Calculated properties

a cubic FeGaRhZr(110) slab (space group F-43m, cubic) (8.6 Å slab) was studied in DFT-PBEsol, where its magnetic moment per atom equals 0.18 μB per atom. Within DFT-PBEsol, a monoclinic Fe7Ni3(100) slab (space group C2/m, monoclinic) (12.6 Å slab) is found to have a magnetic moment per atom of 1.93 μB per atom. Within LDA (VWN), tetragonal Cu4Ni4Ru (space group I4/mmm, tetragonal) is found to have a magnetic moment per atom of 0.34 μB per atom. a cubic CoGeNiZn(110) slab (space group F-43m, cubic) (8.1 Å slab) was studied in DFT-r2SCAN, where its magnetic moment per atom equals 0.36 μB per atom. a monoclinic NiPt2Ru3(010) slab (space group Cm, monoclinic) (8.1 Å slab) was studied in DFT-PBEsol, where its magnetic moment per atom equals 0.14 μB per atom. monoclinic Ca3Co4Ga2 (space group C2/m, monoclinic) was studied in DFT-r2SCAN, where its magnetic moment per atom equals 0.44 μB per atom. Within DFT-HSE06, monoclinic CrF8Sc2 (space group C2/m, monoclinic) is found to have a magnetic moment per atom of 0.36 μB per atom. a tetragonal CrHf2In(110) slab (space group P4/mmm, tetragonal) (11.5 Å slab) was studied in TASK, where its magnetic moment per atom equals 0.35 μB per atom. tetragonal Cl4Pa (space group I41/amd, tetragonal) was studied in TASK, where its magnetic moment per atom equals 0.20 μB per atom. a trigonal CIn2NV4(10-10) slab (space group P-3m1, trigonal) (12.9 Å slab) was studied in DFT-PBEsol, where its magnetic moment per atom equals 0.09 μB per atom. Within DFT-HSE06, the (001) surface of FeAl (space group Imma) (8.2 Å film) (remark: doubtful: the cells may be in different spin or electronic states, so their differences needn't come from the stated change) is found to have a magnetic moment per atom of 1.35 μB per atom. Within DFT-PBEsol, a trigonal BaMnP2S8(10-10) slab (space group P-3, trigonal) (10.0 Å slab) is found to have a magnetic moment per atom of 0.25 μB per atom.